Simulation summary

| crystal | space group | case | method | remark | formation energy [eV per atom] |
|---|---|---|---|---|---|
| intermetallic PtPd<sub>8</sub>Zn<sub>2</sub> | C2/m | - | mBEEF | doubtful: it includes the strain energy of another functional's geometry | -0.3 |
| Li2Sr2AsP | Pmc21 | - | r²SCAN | - | -1.2 |
| ZnCdAs<sub>8</sub> (zinc cadmium arsenide) | P-1 | - | HSE06 | doubtful: it includes the strain energy of another functional's geometry | -0.1 |
| In2AlGa2P3S3 | Pmm2 | - | PET-MAD-S 1.6 (machine-learned potential) | - | -0.7 |
| intermetallic Ca<sub>2</sub>Al<sub>7</sub>Ga | C222 | - | PET-MAD-S 1.6 (machine-learned potential) | - | -0.2 |
| GaTaO4 | Pna21 | - | TM | doubtful: it includes the strain energy of another functional's geometry | -2.5 |
| Ta4W3Mo4 | C2/m | - | MACE-MPA-0 (machine-learned potential) | - | -0.1 |
| CsZnInP<sub>2</sub> (cesium zinc indium phosphide) | C2/m | - | PET-OMat-S (machine-learned potential) | - | -0.3 |
| Bi2 Eu3 F4 S4 | I4/mmm | - | rVV10 | - | -2.4 |
| Mo1 O6 Te1 Zn1 | P2<sub>1</sub>2<sub>1</sub>2 | - | r2SCAN+rVV10 | - | -1.7 |
| Rb<sub>2</sub>MgFeH<sub>6</sub> (rubidium magnesium iron hydride) | P-3m1 | - | r2SCAN+rVV10 | - | -0.3 |
| intermetallic BaCaMg<sub>4</sub>Au<sub>6</sub> | I4/mmm | - | WC | doubtful: it includes the strain energy of another functional's geometry | -0.6 |
| intermetallic Sr<sub>2</sub>La<sub>6</sub>Li<sub>3</sub>Mg | I4mm | - | r²SCAN | - | 0.1 |
| In1 S1 Sb3 Te5 | Cm | nanosheet, 1-layer-thick film | vdW-DF3-opt2 | doubtful: it includes the strain energy of another functional's geometry | -0.1 |
| Al2SnSi3O11 | P1 | - | r2SCAN+D3(BJ) | - | -2.8 |
| Cu8 Ga1 Ge1 Si1 | Imm2 | - | r²SCAN | - | 0.0 |
| intermetallic Pt<sub>5</sub>Al | Cmmm | - | BEEF-vdW | - | -0.4 |
| Hf2RuAu6 | C2/m | - | PBEsol | - | -0.4 |
| La<sub>3</sub>P<sub>2</sub> (lanthanum phosphide) | R-3m | - | WC | doubtful: it includes the strain energy of another functional's geometry | -1.2 |
| C4 Hf1 Nb1 Ta1 W1 | Cm | - | PET-OMat-S (machine-learned potential) | - | -0.5 |
| Hf1 Se1 Te1 | P-3m1 | - | r2SCAN+rVV10 | doubtful: it includes the strain energy of another functional's geometry | -1.3 |
| Ag2 As1 S4 Tl1 | I222 | - | MACE-MPA-0 (machine-learned potential) | doubtful: it relaxed to a cell whose proportions differ from the given one's by over 8% | -0.2 |
| NbMoS<sub>4</sub> (niobium molybdenum sulfide) | Pmmn | nanosheet, 1-layer-thick film | r2SCAN+D3(BJ) | - | -1.1 |
| Br1 Cl5 Cs2 Os1 | I4mm | - | SevenNet-l3i5 (machine-learned potential) | - | -1.2 |